First-principles data

[DFT (r2SCAN)] CsRb₂Au₃Bi₂ (space group No. 166): ρ = 7.673 g/cm^3, mean distance to the closest neighbouring atom = 3.122 Å, a = 6.630 Å, length of lattice vector c = 22.39 Å, mean distance d_avg of the 3 nearest atoms from the Bi site = 2.753 Å